Computed values

## amorphous gallium zinc oxide with an atomic Ga:Zn ratio of 1:2, Zn atom (bonded to 5 O; 3.85 Å from the defect) at an O vacancy holding one H (charge +1; as H on metal; the missing O was bonded to 1 Ga and 3 Zn; nearest metals Zn at 1.7 Å, Zn at 2.3 Å, Zn at 2.5 Å, Zn at 2.6 Å and Ga at 3.3 Å)
HSE06 on r2SCAN geometries results
remark: such values missed their lab check; a learned potential made the glass; includes a lasting rearrangement of the glass
QCC C_Q for Zn-67: 22.9 MHz

## amorphous indium zinc oxide with an atomic In:Zn ratio of 1:5, Zn atom (bonded to 4 O at 1.94 to 2.01 Å) (the higher in coupling of 2 such), defect-free, quenched sample 6
r2SCAN results
remark: such values missed their lab check; a learned potential made the glass; the sign means little, as η is near 1
QCC C_Q for Zn-67: 18.9 MHz
EFG asymmetry parameter η: 0.95

## amorphous InGaZnO_x (In/Ga/Zn molar ratio 1/3/6), Zn atom (bonded to 4 O at 1.88 to 2.13 Å), defect-free, quenched sample 6
HSE06 on r2SCAN geometries results
remark: such values missed their lab check; a learned potential made the glass
QCC C_Q for Zn-67: 32.4 MHz

## amorphous gallium zinc oxide with an atomic Ga:Zn ratio of 1:5, Zn atom (bonded to 4 O; 3.45 Å from the defect) at an O vacancy holding one H (charge +1; as H on metal; the missing O was bonded to 4 Zn; nearest metals Zn at 1.6 Å, Zn at 2.0 Å, Zn at 2.1 Å, Zn at 2.9 Å and Zn at 3.5 Å)
r2SCAN results
remark: such values missed their lab check; a learned potential made the glass
QCC C_Q for Zn-67: 13.1 MHz
EFG asymmetry parameter η: 0.32